Computed values

Compound  Symmetry  System  observed  Method  Remark  Result
Rb3Cl2Br  P-3m1  -  -  DFT-LDA  -  mean electron mass 0.37 electron masses
hexagonal platinum monogermanide (PtGe)  P63/mmc, No. 194  -  -  r2SCAN meta-GGA  -  density 12.97 g/cm³; mean distance to the nearest neighbour 2.590 Å; lattice constant a 3.834 Å; lattice constant c 5.384 Å; mean distance from the Pt site to its 8 nearest neighbours 2.616 Å
orthorhombic CaIrGaSn  Cmc21, No. 36  at 2 GPa  -  DFT (PBEsol)  -  density of states within about 0.2 eV of the Fermi level 0.477 states/eV per atom
monoclinic OsSe4  C2/m, No. 12  -  -  HSE06 hybrid DFT  -  theoretical band gap 0.0 eV
Sr5PbTe6  P-31m  -  -  r2SCAN meta-GGA  -  lattice constant a 8.064 Å; lattice constant c 8.056 Å; density 5.163 g/cm³; mean distance to the nearest neighbour 3.352 Å
BaPdSn3  I4mm  -  -  SevenNet-l3i5 (machine-learned potential)  -  energy of formation -0.6 eV per atom
orthorhombic Al5N3PAs  Imm2, No. 44  -0.5% biaxial strain in the (010) plane  -  DFT (PBEsol)  -  density of states within about 0.2 eV of the Fermi level 0.045 states/eV per atom
tetragonal VNO5  P4/nmm, No. 129  -  -  rev-vdW-DF2  -  onset of strong absorption (10 per μm) 1.755 eV; reflectance at 589 nm 23.23 %; refractive index at 589 nm 2.744; extinction coefficient at 589 nm 0.529; refractive index at 193 nm 1.306; extinction coefficient at 193 nm 1.206
monoclinic InTeS  P21/c, No. 14  -  -  PET-OMAD-S (machine-learned potential)  doubtful: it relaxed to a cell whose proportions differ from the given one's by over 8%  energy of formation -0.4 eV per atom
monoclinic Sb3GaS4Te2  Cm, No. 8  -  -  PET-OMAD-S (machine-learned potential)  -  volume 31 Å³ per atom
hexagonal cadmium monoxide (CdO)  P63mc, No. 186  -  CdO (monteponite, Fm-3m): formation enthalpy = -258.35 kJ/mol  DFT-LDA  doubtful: it includes the strain energy of another functional's geometry  energy of formation -1.1 eV per atom
SnGe3Pb6  R3m  -  -  rSCAN  -  density of states within about 0.2 eV of the Fermi level 0.212 states/eV per atom
monoclinic Hg2SnBi5  Cm, No. 8  -  -  DFT (PBEsol)  -  mean distance from the Sn site to its 8 nearest neighbours 3.289 Å
tetragonal Na2Hg2AsP  P-4m2, No. 115  -  -  HSE06 hybrid DFT  doubtful: it includes the strain energy of another functional's geometry  energy of formation -0.2 eV per atom
cubic Ca2ZnSi  Fm-3m, No. 225  -  -  HSE06 hybrid DFT  -  energy of formation -0.3 eV per atom
tetragonal FeRhCu  P4/nmm, No. 129  -  -  SCAN+rVV10  -  density of states within about 0.2 eV of the Fermi level 0.883 states/eV per atom; spin polarisation near the Fermi level -22.88 %; largest spin moment on one atom 2.983 μB
Heusler TiCo2Sn  Fm-3m, No. 225  -  a = 6.077 Å (Heusler), density = 8.49 g/cm³ (AlCu2Mn type, X-ray density)  DFT (PBEsol)  -  lattice constant a 6.005 Å; density 8.723 g/cm³; mean distance to the nearest neighbour 2.600 Å
α-trizinc diphosphide  P42/nmc, No. 137  -  band gap = 1.5 eV (tetragonal, direct)  DFT (PBEsol)  -  theoretical smallest direct gap 0.236 eV
cubic Hf4Se  Pm-3m, No. 221  -  -  r2SCAN meta-GGA  -  Poisson's ratio (Hill average) 0.286; longitudinal speed of sound in a polycrystal 4.276 km/s; transverse speed of sound in a polycrystal 2.339 km/s; elastic Debye temperature 271.2 K
orthorhombic copper antimony ditelluride (CuSbTe2)  Cmmm, No. 65  -  -  DFT-LDA  -  density of states within about 0.2 eV of the Fermi level 0.492 states/eV per atom
Lu4CO3  Cmmm  -4.5% biaxial strain in the (001) plane, other dimensions held  -  r2SCAN meta-GGA  -  mean distance to the nearest neighbour 2.258 Å; shortest distance from O to its first shell of neighbours 2.262 Å; longest distance from O to its first shell of neighbours 2.343 Å
orthorhombic chromium diarsenide (CrAs2)  Cmc21, No. 36  -  -  OFR2  -  energy relative to the C2/m structure 30.98 meV/atom
trigonal Pd5Ni2Si2Ge2  P3m1, No. 156  -  -  r2SCAN meta-GGA  -  volume 15 Å³ per atom
AuCd-type MoPt  -  -  -  r2SCAN meta-GGA  -  volume 15 Å³ per atom